According to r2SCAN, Ba2NiSn6 [P-3m1] has a Ba 5p electron count per atom (filled states) of 6.0, an E_F-referenced center of mass of the occupied Ba 5p partial DOS of -14.13 eV, a Ni 3d electron count per atom (filled states) of 9.0, an E_F-referenced center of mass of the occupied Ni 3d partial DOS of -1.94 eV, a Sn 5s electron count per atom (filled states) of 1.6 and an E_F-referenced center of mass of the occupied Sn 5s partial DOS of -6.95 eV.

According to r2SCAN, CuAu5Bi4 [I4] has a free-carrier plasma energy without interband screening of 5.41 eV, a lowest principal unscreened plasma frequency of 5.00 eV, an energy of the lowest-lying plasmon of 10.62 eV, a −ε_1/ε_2 at 633 nm of 0.93, an opaque-surface solar absorptance α_sol of 24 % and a luminous transmittance of a 10 nm thick film of 21 %.